Computed values

r²SCAN gives Pt dopant at an Zr lattice site, cation-plane coherent TB on (111), in cubic zirconium(III) nitride in Fm-3m, #225 (remark: not checked against measurements; the reference site may not be converged; a lower structure may be missing) a segregation energy (on the site nearest the fault plane, negative if bound) of 0.155 eV and a change in the fault energy per 1% of sites (estimated for a dilute random solution) of 14.0 mJ/m².
RPBE on r2SCAN geometries predicts that Cu on Ru's site at the top of the slip by 1/3[-12-10] on (10-10) in Ru in P63/mmc (remark: not checked against measurements; the reference site may not be converged) has a segregation energy (on the site nearest the fault plane, negative if bound) of -0.265 eV and a segregation energy (on the lowest site near the fault, negative if bound) of -0.355 eV.
r²SCAN gives tungsten on a titanium site at an I2-type (0001) stacking fault in hexagonal titanium in P63/mmc, #194 (remark: not checked against measurements) a segregation energy (on the site nearest the fault plane, negative if bound) of -0.318 eV.
RPBE on rescaled rev-vdW-DF2 geometries predicts that boron replacing one molybdenum atom 2.4 Å beneath the silicon-terminated (10-11) face of hexagonal MoSi2 (B does not stay on-site when relaxed) (remark: the same calculation in rev-vdW-DF2 missed its lab check on pure metals; metastable, as the impurity lies lower away from the site; reference state: metastable, as the impurity lies lower away from the site) has a segregation energy (from the like site 4.6 Å deep, negative if this site is favored) of -0.75 eV.
PBEsol on r2SCAN geometries predicts that iron on the titanium sublattice at the γus configuration for (110) slip by 1/2[1-10] in cubic titanium(III) nitride in Fm-3m, #225 (remark: not checked against measurements) has a segregation energy (on the site nearest the fault plane, negative if bound) of -0.674 eV.
HSE06 on r2SCAN geometries (VASP) predicts that bismuth replacing antimony at the intrinsic stacking fault on the (111) plane in cubic indium monoantimonide in F-43m, #216 (charge state 0) (remark: not checked against measurements) has a segregation energy (on the site nearest the fault plane, negative if bound) of -0.003 eV and a segregation energy (on the lowest site near the fault, negative if bound) of -0.006 eV.
BEEF-vdW on rescaled rev-vdW-DF2 geometries predicts that one As atom filling a single Si vacancy in the top atomic layer of the Si-terminated (011) facet of IrSi (b < a < c setting) (remark: the same calculation in rev-vdW-DF2 missed its lab check on pure metals; reference state: a whole plane shifted sideways, so it may depend on the slab's size) has a segregation energy (from the like site 4.5 Å deep, negative if this site is favored) of -1.04 eV.
PBEsol on r2SCAN geometries gives vanadium on the copper sublattice at the γus configuration for (111) slip by 1/6[11-2] in cubic copper in Fm-3m, #225 (remark: not checked against measurements) a segregation energy (on the site nearest the fault plane, negative if bound) of 0.000 eV.
HSE06 on r2SCAN geometries (VASP) predicts that magnesium replacing gallium at the intrinsic stacking fault on the (111) plane in cubic gallium monoarsenide in F-43m, #216 (charge state -1) (remark: not checked against measurements; uncertain by about 0.005 eV from the potential step across the fault) has a segregation energy (on the site nearest the fault plane, negative if bound, from the side of the polar fault on which the guest's energy is lower) of -0.041 eV.
HSE06 on r2SCAN geometries gives interstitial H atom at a coherent twin interface on the (111) plane of cubic carbon in Fd-3m, #227 (charge state +1) (remark: not checked against measurements) a segregation energy (on the lowest site in the fault, negative if bound) of -0.222 eV.
HSE06 on r2SCAN geometries (VASP) predicts that selenium replacing phosphorus at the intrinsic stacking fault on the (111) plane in cubic aluminum monophosphide in F-43m, #216 (charge state +1) (remark: not checked against measurements; uncertain by about 0.005 eV from the potential step across the fault) has a segregation energy (on the site nearest the fault plane, negative if bound, from the side of the polar fault on which the guest's energy is lower) of 0.044 eV and a segregation energy (on the lowest site near the fault, negative if bound, from the side of the polar fault on which the guest's energy is lower) of -0.005 eV.
r2SCAN (VASP) gives cadmium replacing aluminum at the intrinsic stacking fault on the (111) plane in cubic aluminium nitride in F-43m, #216 (charge state -1) (remark: not checked against measurements; uncertain by about 0.02 eV from the potential step across the fault) a segregation energy (on the site nearest the fault plane, negative if bound, from the side of the polar fault on which the guest's energy is lower) of 0.471 eV and a segregation energy (on the lowest site near the fault, negative if bound, from the side of the polar fault on which the guest's energy is lower) of -0.035 eV.
r²SCAN gives interstitially incorporated lithium at the prismatic fault with (11-20) habit plane in hexagonal zinc monoxide in P63mc, #186 (displacement vector 1/2[1-101], charge state +1) (remark: not checked against measurements) a segregation energy (on the lowest site in the fault, negative if bound) of -0.521 eV.
RPBE on r2SCAN geometries predicts that molybdenum on the aluminum sublattice at the γus configuration for (111) slip by 1/6[11-2] in cubic aluminium in Fm-3m, #225 (remark: not checked against measurements; the reference site may not be converged) has a segregation energy (on the site nearest the fault plane, negative if bound) of 0.186 eV and a segregation energy (on the lowest site near the fault, negative if bound) of -0.016 eV.
r²SCAN gives S on Pt's site at the intrinsic stacking fault on (111) in Pt in Fm-3m (remark: not checked against measurements; a lower structure may be missing; may be too low, as whole planes slid) a segregation energy (on the site nearest the fault plane, negative if bound) of -1.061 eV.
HSE06 on r2SCAN geometries (VASP) predicts that antimony replacing germanium at the intrinsic stacking fault on the (111) plane in cubic germanium in Fd-3m, #227 (0 charge state, its own carrier present, heavy-doping regime) (remark: not checked against measurements; the cell has little or no gap) has a segregation energy (on the site nearest the fault plane, negative if bound) of -0.070 eV.
r²SCAN predicts that arsenic replacing rhodium at the intrinsic stacking fault on the (111) plane in cubic elemental rhodium in Fm-3m, #225 (remark: not checked against measurements) has a segregation energy (on the site nearest the fault plane, negative if bound) of -0.112 eV.
PBEsol on r2SCAN geometries predicts that beryllium on an indium site at an I1-type (0001) stacking fault in hexagonal indium mononitride in P63mc, #186 (charge state -1) (remark: not checked against measurements) has a segregation energy (on the site nearest the fault plane, negative if bound, from the side of the polar fault on which the guest's energy is lower) of 0.100 eV and a segregation energy (on the lowest site near the fault, negative if bound, from the side of the polar fault on which the guest's energy is lower) of 0.006 eV.
RPBE on rescaled r2SCAN geometries (VASP) gives palladium replacing silver at the intrinsic stacking fault on the (111) plane in cubic metallic silver in Fm-3m, #225 (remark: not checked against measurements) a segregation energy (on the site nearest the fault plane, negative if bound) of 0.016 eV and a segregation energy (on the lowest site near the fault, negative if bound) of 0.000 eV.
PBEsol on r2SCAN geometries predicts that interstitial sodium at an extrinsic stacking fault (ESF) on the (111) plane of cubic carborundum in F-43m, #216 (charge state +1) (remark: not checked against measurements) has a segregation energy (on the lowest site in or beside the fault, negative if bound, from the side of the polar fault on which the guest's energy is lower) of -1.223 eV.
RPBE on r2SCAN geometries predicts that the Mo vacancy at the coherent twin boundary on (112) in Mo in Im-3m (remark: not checked against measurements; the reference site may not be converged) has a segregation energy (on the site nearest the fault plane, negative if bound) of 0.174 eV and a segregation energy (on the lowest site near the fault, negative if bound) of -0.344 eV.
r2SCAN+rVV10 on rescaled rev-vdW-DF2 geometries gives Nb in place of one Si atom 3.0 Å below the Co/Si-terminated CoSi(100) surface (remark: the same calculation in rev-vdW-DF2 missed its lab check on pure metals; the slab may have a lower magnetic state) a segregation energy (from the like site 4.4 Å deep, negative if this site is favored) of -0.11 eV.
r²SCAN predicts that interstitial O atom at a coherent twin interface on the (112) plane of cubic columbium in Im-3m, #229 (after shear displacement parallel to the boundary plane, starting from the ideal structure) (remark: not checked against measurements; may be too low, as whole planes slid; may not be converged with the cell's size) has a segregation energy (on the lowest site in the fault, negative if bound) of 0.158 eV.
PBEsol on r2SCAN geometries predicts that Cr replacing Ta at a stacking fault with (0001) fault plane in hexagonal tantalum disilicide in P6222, #180 (fault vector 1/6[2-1-10]) (remark: not checked against measurements; this method finds another magnetic state) has a segregation energy (on the site nearest the fault plane, negative if bound) of 0.203 eV and a segregation energy (on the lowest site near the fault, negative if bound) of -0.027 eV.
r²SCAN predicts that nitrogen on a sulfur site at an I2-type (0001) stacking fault in hexagonal cadmium monosulfide in P63mc, #186 (charge state -1) (remark: not checked against measurements) has a segregation energy (on the site nearest the fault plane, negative if bound, from the side of the polar fault on which the guest's energy is lower) of 0.048 eV and a segregation energy (on the lowest site near the fault, negative if bound, from the side of the polar fault on which the guest's energy is lower) of 0.015 eV.
r²SCAN gives iridium on an osmium site at an I2-type (0001) stacking fault in hexagonal osmium in P63/mmc, #194 (remark: not checked against measurements) a segregation energy (on the site nearest the fault plane, negative if bound) of -0.199 eV.
PBEsol on rescaled r2SCAN geometries (VASP) predicts that Al on Ga's site at the antiphase boundary on (110) in GaSb in F-43m (charge 0) (remark: not checked against measurements) has a segregation energy (on the site nearest the fault plane, negative if bound) of 0.127 eV and a segregation energy (on the lowest site near the fault, negative if bound) of 0.003 eV.
PBEsol on r2SCAN geometries gives Fe_Sc at the (111) APB in cubic scandium trialuminide in Pm-3m, #221 (fault vector 1/2[1-10]) (remark: not checked against measurements; the reference site may not be converged) a segregation energy (on the site nearest the fault plane, negative if bound) of -0.662 eV.
HSE06 on r2SCAN geometries (VASP) predicts that scandium replacing aluminum at the intrinsic stacking fault on the (111) plane in cubic aluminium antimonide in F-43m, #216 (charge state 0) (remark: not checked against measurements) has a segregation energy (on the site nearest the fault plane, negative if bound) of -0.068 eV.
PBEsol on r2SCAN geometries predicts that antimony on a gallium site at an I1-type (0001) stacking fault in hexagonal gallium mononitride in P63mc, #186 (charge state 0) (remark: not checked against measurements; a lower structure may be missing) has a segregation energy (on the site nearest the fault plane, negative if bound) of -0.003 eV.
r²SCAN predicts that rhodium on the iridium sublattice at the γus configuration for (111) slip by 1/6[11-2] in cubic iridium in Fm-3m, #225 (remark: not checked against measurements) has a segregation energy (on the site nearest the fault plane, negative if bound) of -0.057 eV and a change in the fault energy per 1% of sites (estimated for a dilute random solution) of -1.8 mJ/m².
PBEsol on rescaled r2SCAN geometries (VASP) predicts that In_Si at the (111) CTB in cubic elemental silicon in Fd-3m, #227 (charge state -1) (remark: not checked against measurements) has a segregation energy (on the site nearest the fault plane, negative if bound) of -0.065 eV.